Computed values

| crystal | system | functional | remark | result |
|---|---|---|---|---|
| amorphous In-Ga mixed oxide with a molar In-to-Ga ratio of 1:1 | In atom (bonded to 6 O; 3.54 Å from the defect) at interstitial H (charge -1; as H on metal; nearest metals Ga at 1.6 Å, Ga at 2.0 Å, Ga at 2.8 Å, In at 3.2 Å and In at 3.2 Å) | LAK on r2SCAN geometries | such values missed their lab check, which had only other elements; a learned potential made the glass; usually not the lowest form at this charge | ¹¹⁵In quadrupolar coupling constant C_Q -153 MHz |
| a-InGaZnO (In:Ga:Zn = 3:1:2) | In atom (bonded to 5 O at 2.06 to 2.25 Å), non-defective cell, melt-quench realization 5 | HSE06 on r2SCAN geometries | such values missed their lab check, which had only other elements; a learned potential made the glass; the sign means little, as η is near 1 | ¹¹⁵In quadrupolar coupling constant C_Q 274 MHz |
| a-InGaZnO4 obtained at a quenching rate of 3 K ps⁻¹ | In atom (bonded to 6 O; 3.75 Å from the defect) at interstitial H (charge -1; as H on metal; nearest metals Zn at 1.7 Å, Zn at 1.9 Å, In at 2.2 Å, Ga at 2.7 Å and Ga at 3.1 Å) | HSE06 on r2SCAN geometries | such values missed their lab check, which had only other elements; a learned potential made the glass; usually not the lowest form at this charge; includes a lasting rearrangement of the glass | ¹¹⁵In quadrupolar coupling constant C_Q 167 MHz |
| amorphous In-Ga-Zn oxide (In:Ga:Zn = 4:2:3) | In atom (bonded to 5 O; 3.21 Å from the defect) at interstitial H (charge -1; as H on metal; nearest metals Zn at 1.7 Å, In at 2.0 Å, Ga at 2.5 Å, Zn at 3.0 Å and In at 3.1 Å) | r2SCAN meta-GGA | such values missed their lab check, which had only other elements; a learned potential made the glass; usually not the lowest form at this charge; includes a lasting rearrangement of the glass | ¹¹⁵In quadrupolar coupling constant C_Q 273 MHz; asymmetry η_Q of the quadrupole coupling tensor 0.48 |
| amorphous In-Zn oxide (In:Zn = 1:1) | In atom (neighbours O at 2.08, 2.09, 2.11, 2.13 and 2.16 Å; nearest metal Zn at 3.12 Å; 2.65 Å from the defect) at interstitial H (charge +1; as a hydroxyl; nearest metals Zn at 2.4 Å, In at 2.5 Å, Zn at 2.6 Å, In at 2.7 Å and Zn at 2.7 Å) | HSE06 on r2SCAN geometries | such values missed their lab check, which had only other elements; a learned potential made the glass; includes a lasting rearrangement of the glass | ¹¹⁵In quadrupolar coupling constant C_Q 218 MHz; asymmetry η_Q of the quadrupole coupling tensor 0.72 |
| a-InGaZnO (In:Ga:Zn = 2:1:2) | In atom (bonded to 5 O; 3.41 Å from the defect) at interstitial H (charge +1; as a hydroxyl; nearest metals In at 2.5 Å, Zn at 2.7 Å, In at 2.8 Å, Ga at 2.9 Å and In at 3.1 Å) | HSE06 on r2SCAN geometries | such values missed their lab check, which had only other elements; a learned potential made the glass | ¹¹⁵In quadrupolar coupling constant C_Q 194 MHz |
| amorphous In-Ga-Zn oxide (In:Ga:Zn = 2:1:1) | In atom (bonded to 5 O at 2.02 to 2.52 Å), defect-free, quenched sample 2 | r2SCAN meta-GGA | such values missed their lab check, which had only other elements; a learned potential made the glass | ¹¹⁵In quadrupolar coupling constant C_Q -228 MHz; asymmetry η_Q of the quadrupole coupling tensor 0.41 |
| a-InGaZnO (In:Ga:Zn = 10:1:1) | In atom (bonded to 6 O at 2.11 to 2.26 Å), non-defective cell, melt-quench realization 2 | r2SCAN meta-GGA | such values missed their lab check, which had only other elements; a learned potential made the glass | ¹¹⁵In quadrupolar coupling constant C_Q -121 MHz; asymmetry η_Q of the quadrupole coupling tensor 0.79 |